Computed values

Compound & Symmetry & System & Functional & Remark & E$_{surf}$ [J m⁻²] \\
\hline
(010) orthorhombic Sc$_{6}$Au$_{5}$Ga surface & Cmmm & film 21.4 angstroms in thickness & DFT (PBEsol) & - & 1.24 \\
(010) monoclinic Bi$_{3}$InS$_{6}$ surface & P2$_{1}$/m & film 6.0 angstroms in thickness & r2SCAN meta-GGA & doubtful: it includes the strain energy of another functional's geometry & 0.51 \\
(10$\bar{1}$1) trigonal Pt$_{2}$Ag surface & P$\bar{3}$m1 & film 13.6 angstroms in thickness & r²SCAN+SOC & doubtful: it includes the strain energy of another functional's geometry & 1.68 \\
(110) tetragonal TiAgAl$_{2}$ surface & P4mm & film 4.2 angstroms in thickness & DFT (PBEsol) & - & 1.40 \\
V5Ge & Cmmm & (100) surface, 6.2 Å film & DFT (PBEsol) & - & 2.62 \\
TaRhP & Pnma & (001) surface, 7.1 Å film & PET-MAD-S 1.6 (machine-learned potential) & - & 2.26 \\
(001) orthorhombic Ba$_{2}$Pb surface & Pnma & film 10.6 angstroms in thickness & PET-OMat-S (machine-learned potential) & - & 0.41 \\
AgCu2Al2 & P4/mbm & (100) surface, 10.7 Å film & DFT-LDA & doubtful: it includes the strain energy of another functional's geometry & 1.61 \\
(100) monoclinic Nb$_{2}$W$_{2}$Mo$_{3}$ surface & C2/m & film 14.9 angstroms in thickness & DFT-LDA & doubtful: it includes the strain energy of another functional's geometry & 3.49 \\
(11$\bar{2}$0) trigonal Fe$_{5}$Co surface & P$\bar{3}$m1 & film 5.9 angstroms in thickness & r2SCAN meta-GGA & - & 2.60 \\
(010) monoclinic Ti$_{2}$Te$_{3}$ surface & C2/m & film 7.5 angstroms in thickness & HSE12s & doubtful: it includes the strain energy of another functional's geometry & 0.62 \\
(001) orthorhombic FeZn$_{2}$ surface & Cmcm & film 12.6 angstroms in thickness & HSE06 hybrid DFT & doubtful: it includes the strain energy of another functional's geometry & 1.12 \\